Ge2VO6 (No. 15)
functional: r²SCAN+U with independent particles and r²SCAN+U's gap, where absorption reaches 1 per μm
remark: by direct transitions alone, 0.09 eV above the indirect gap
photon energy at α = 1 × 10⁴ cm⁻¹: 1.23 eV

GaNaTeO5 (No. 15), gap: HSE06, wavelength: 589, thickness: 500
functional: r²SCAN with independent particles and HSE06's gap, where absorption reaches 1 per μm
remark: 0.67 eV above the gap
photon energy at α = 1 × 10⁴ cm⁻¹: 4.51 eV

Ac3TlO6 (No. 36)
functional: r²SCAN with independent particles and HSE06's gap, where absorption reaches 1 per μm
remark: by direct transitions alone, 0.20 eV above the indirect gap
photon energy at α = 1 × 10⁴ cm⁻¹: 3.13 eV

GaCdPS (No. 160)
functional: r²SCAN+rVV10 with independent particles and HSE06's gap, where absorption reaches 1 per μm
photon energy at α = 1 × 10⁴ cm⁻¹: 2.26 eV

alpha-gallia (No. 167)
functional: r²SCAN with independent particles and HSE06's gap, where absorption reaches 1 per μm
remark: by direct transitions alone, 0.25 eV above the indirect gap
photon energy at α = 1 × 10⁴ cm⁻¹: 4.88 eV

Al2Ga4O9 (No. 165)
functional: r²SCAN with independent particles and HSE06's gap, where absorption reaches 1 per μm
remark: by direct transitions alone, 0.17 eV above the indirect gap
photon energy at α = 1 × 10⁴ cm⁻¹: 5.75 eV

CuZn2AlS4 (I-42m)
functional: r²SCAN+rVV10 with independent particles and HSE06's gap, where absorption reaches 1 per μm
photon energy at α = 1 × 10⁴ cm⁻¹: 3.27 eV

barium manganese tantalate (No. 164)
functional: r²SCAN with independent particles and HSE06's gap, where absorption reaches 1 per μm
remark: by direct transitions alone, 1.20 eV above the indirect gap
photon energy at α = 1 × 10⁴ cm⁻¹: 4.65 eV

TaTmSr2O6 (No. 44), gap: G0W0, wavelength: 193, thickness: 500
functional: r²SCAN with independent particles and G0W0's gap, where absorption reaches 1 per μm
remark: 0.37 eV above the gap
photon energy at α = 1 × 10⁴ cm⁻¹: 6.18 eV

strontium gallate (No. 14), gap: HSE06, wavelength: 589, thickness: 500
functional: r²SCAN with independent particles and HSE06's gap, where absorption reaches 1 per μm
photon energy at α = 1 × 10⁴ cm⁻¹: 5.02 eV

ilmenite-type MnZnO3
functional: r²SCAN with independent particles and HSE06's gap, where absorption reaches 1 per μm
remark: by direct transitions alone, 0.06 eV above the indirect gap
photon energy at α = 1 × 10⁴ cm⁻¹: 3.42 eV

Cd5TeS4 (No. 119)
functional: r²SCAN with independent particles and HSE06's gap, where absorption reaches 1 per μm
remark: by direct transitions alone, 0.12 eV above the indirect gap
photon energy at α = 1 × 10⁴ cm⁻¹: 1.56 eV

copper metavanadate (No. 2)
functional: r²SCAN+U with independent particles and r²SCAN+U's gap, where absorption reaches 1 per μm
remark: by direct transitions alone, 0.16 eV above the indirect gap
photon energy at α = 1 × 10⁴ cm⁻¹: 1.62 eV

Hf3Sr2O8 (No. 12), gap: HSE06, wavelength: 589, thickness: 500
functional: r²SCAN with independent particles and HSE06's gap, where absorption reaches 1 per μm
remark: by direct transitions alone, 0.27 eV above the indirect gap
photon energy at α = 1 × 10⁴ cm⁻¹: 6.22 eV

rock-salt nickel monoxide, gap: HSE06, wavelength: 207, thickness: 500
functional: r²SCAN+U with independent particles and HSE06's gap, where absorption reaches 1 per μm
remark: by direct transitions alone, 0.51 eV above the indirect gap
photon energy at α = 1 × 10⁴ cm⁻¹: 4.99 eV

ferroelectric orthorhombic hafnium dioxide, gap: G0W0, wavelength: 532, thickness: 500
functional: r²SCAN with independent particles and G0W0's gap, where absorption reaches 1 per μm
remark: by direct transitions alone, 0.35 eV above the indirect gap
photon energy at α = 1 × 10⁴ cm⁻¹: 6.87 eV